DFT results

Task: estimate the LDA result for a neutral silicon-site vacancy (next to 3 Mo, 5 Si and 2 W) in W₂MoSi₆ (C2/m) (cell size N_atoms = 27).
Answer: electronic DOS in a window of about ±0.4 eV centered on the Fermi energy 0.346 states/eV per atom

Q: What does PBE+D3(BJ) give for Cs₂NaGaCl₆ (R3̄m)?
A: The orientationally averaged effective hole mass (harmonic average) is 2.079 m_0.